Calculated properties

According to GGA-PBEsol, ordered AlAs$_{0.5}$Sb$_{0.5}$ (space group P3m1) has a cell length a of 4.176 Å and a cell parameter along the c axis of 6.889 Å.